Calculations on Ti at the Σ7 (321)[-111] symmetric tilt grain boundary in fcc Rh (substituting for Rh, 3.7 solute atoms per nm²) with LAK + Landauer transport (remark: the same calculation in r2SCAN missed its lab check on pure metals' clean boundaries; the solute hardly binds there; the solute's site lies off the boundary plane; may not be converged) yield a solute contribution to the specific grain boundary resistance of 0.13 fΩ m², a specific resistance of 0.624 fΩ m², a ⟨R⟩, average electron reflection probability of 59.2 % and a G/A (Landauer) of 0.9484 ×10¹⁵ S/m². Calculations on Ru occupying Mo sites at a symmetric tilt boundary in C11b MoSi2 (boundary plane (112), tilt axis [1-10]) (1.22 solute atoms per nm²) with r2SCAN + Landauer transport (remark: this method missed its lab check on pure metals' clean boundaries; the functionals differ widely on the added resistance; may not be converged; sensitive to the cell, as the crystal has few channels) yield a solute contribution to the specific grain boundary resistance of 2.4 fΩ m², a specific resistance of 17.3 fΩ m², a ⟨R⟩, average electron reflection probability of 69.2 % and a G/A (Landauer) of 0.04006 ×10¹⁵ S/m². With r2SCAN + Landauer transport, we obtain for substitutional Al on Si sites at the (101) twin boundary in C54 TiSi2 (2.49 solute atoms per nm², with a the shortest axis and c the longest) (remark: this method missed its lab check on pure metals' clean boundaries; may not be converged) a solute contribution to the specific grain boundary resistance of 0 fΩ m², a specific resistance of 0.982 fΩ m², a ⟨R⟩, average electron reflection probability of 38.7 % and a G/A (Landauer) of 0.3944 ×10¹⁵ S/m². With LAK + Landauer transport, we obtain for Al-site Cu in the Σ5 (210)/[001] symmetric tilt GB of NiAl with the CsCl structure (5.45 solute atoms per nm²) (remark: the same calculation in r2SCAN missed its lab check on pure metals' clean boundaries; may not be converged) a solute contribution to the specific grain boundary resistance of 0.159 fΩ m², a specific resistance of 1.01 fΩ m², a ⟨R⟩, average electron reflection probability of 50.6 % and a G/A (Landauer) of 0.5010 ×10¹⁵ S/m². Calculations on Mg at the Σ9 (114)[1-10] symmetric tilt grain boundary in bcc W (substituting for W, 1.17 solute atoms per nm²) with PBEsol + Landauer transport (remark: the same calculation in r2SCAN missed its lab check on pure metals' clean boundaries; may not be converged) yield a solute contribution to the specific grain boundary resistance of 0.040 fΩ m², a specific resistance of 1.26 fΩ m², a ⟨R⟩, average electron reflection probability of 54.7 % and a G/A (Landauer) of 0.4323 ×10¹⁵ S/m². Calculations on the F-doped (21-31) twin boundary in hcp Ru (substituting for Ru, 1.07 solute atoms per nm²) with r2SCAN + Landauer transport (remark: this method missed its lab check on pure metals' clean boundaries; may not be converged) yield a solute contribution to the specific grain boundary resistance of 0.072 fΩ m², a specific resistance of 0.840 fΩ m², a ⟨R⟩, average electron reflection probability of 56.0 % and a G/A (Landauer) of 0.6672 ×10¹⁵ S/m². With r2SCAN + Landauer transport, we obtain for substitutional Ti on Al sites at the Σ3 (111)[1-10] STGB in CsCl-structured RuAl (6.49 solute atoms per nm²) (remark: this method missed its lab check on pure metals' clean boundaries; the solute hardly binds there; the solute's site lies off the boundary plane; may not be converged) a solute contribution to the specific grain boundary resistance of -0.11 fΩ m², a specific resistance of 1.39 fΩ m², a ⟨R⟩, average electron reflection probability of 65.9 % and a G/A (Landauer) of 0.4731 ×10¹⁵ S/m². With PBEsol + Landauer transport, we obtain for Ti substituting for Co at the Σ9 (221)[1-10] symmetric tilt grain boundary of fluorite CoSi2 (0.79 solute atoms per nm²) (remark: the same calculation in r2SCAN missed its lab check on pure metals' clean boundaries; may not be converged) a solute contribution to the specific grain boundary resistance of 0.33 fΩ m², a specific resistance of 2.23 fΩ m², a ⟨R⟩, average electron reflection probability of 64.6 % and a G/A (Landauer) of 0.2903 ×10¹⁵ S/m². With PBEsol + Landauer transport, we obtain for Co substituting for Ni at the (111) twin boundary in MnP-type NiSi (0.88 solute atoms per nm²) (remark: the same calculation in r2SCAN missed its lab check on pure metals' clean boundaries; the solute hardly binds there; the solute's site lies off the boundary plane; may not be converged) a solute contribution to the specific grain boundary resistance of 0.040 fΩ m², a specific resistance of 1.51 fΩ m², a ⟨R⟩, average electron reflection probability of 48.4 % and a G/A (Landauer) of 0.3208 ×10¹⁵ S/m². With LAK + Landauer transport, we obtain for tin substituting for Al at the (211) twin boundary in θ-CuAl2 (2.71 solute atoms per nm²) (remark: the same calculation in r2SCAN missed its lab check on pure metals' clean boundaries; may include another fault beside the boundary; may not be converged) a solute contribution to the specific grain boundary resistance of 0.022 fΩ m², a specific resistance of 0.970 fΩ m², a ⟨R⟩, average electron reflection probability of 47.5 % and a G/A (Landauer) of 0.4897 ×10¹⁵ S/m². With PBEsol + Landauer transport, we obtain for the Ni impurity in the coherent twin boundary (Σ3 [1-10](111) symmetric tilt) of FCC Al (substituting for Al, 1.21 solute atoms per nm²) (remark: the same calculation in r2SCAN missed its lab check on pure metals' clean boundaries; the solute hardly binds there; the solute's site lies off the boundary plane; may not be converged) a solute contribution to the specific grain boundary resistance of 0.012 fΩ m², a specific resistance of 0.144 fΩ m², a ⟨R⟩, average electron reflection probability of 17.5 % and a G/A (Landauer) of 1.215 ×10¹⁵ S/m². Calculations on silver at a Σ7 (321)[-111] symmetrical tilt grain boundary in face-centered cubic iridium (substituting for Ir, 1.21 solute atoms per nm²) with PBEsol + Landauer transport (remark: the same calculation in r2SCAN missed its lab check on pure metals' clean boundaries; may not be converged) yield a solute contribution to the specific grain boundary resistance of -0.004 fΩ m², a specific resistance of 0.720 fΩ m², a ⟨R⟩, average electron reflection probability of 59.2 % and a G/A (Landauer) of 0.8228 ×10¹⁵ S/m².